Calculated properties

r2SCAN run on HfRhSn in P-62c, No. 190 finished: net moment = 0.00 μB per atom
r2SCAN+rVV10 run on Mg2ZnTe3 in Cc, interstitial Fe finished: binding energy of one added Fe atom = -3.07 eV, volume that one added Fe atom takes up = 9.4 Å³, change of the cell's net moment with one Fe atom added = 2 μB
r2SCAN+rVV10 run on YSc2Sb in P42/n, No. 86 finished: density = 4.83 g/cm³, energy above competing phases = 116 meV/atom, cohesive energy = 4.55 eV/atom, states at Fermi level = 0.87 per eV per atom
r2SCAN run on Nd3Dy in P63/mmc, No. 194, (0001) facet finished: adsorption energy of whole H2 in r2SCAN = -0.13 eV
r2SCAN run on NaPbBi2 in Cmm2, No. 35 finished: shear modulus = 10 GPa, Young's modulus = 28 GPa
r2SCAN with spin-orbit coupling run on Bi4GeS7 in P-3m1, No. 164 finished: inversion energy by r2SCAN (negative if inverted) = 0.46 eV
r2SCAN+rVV10 run on Nb5Se8 in C2/m, No. 12 finished: barrier to sliding = 2.17 meV/Å², barrier to sliding, at the harder gap if there are two = 2.17 meV/Å²
r2SCAN run on TbPt2Al in Pnma, No. 62, neutral vacancy on the platinum sublattice, at the Pt-rich extreme finished: defect formation energy = 2.42 eV